Calculated properties

Q: What does r2SCAN+SOC give for HfTiBS in P-3m1?
A: The volume is 14.6 Å³ per atom.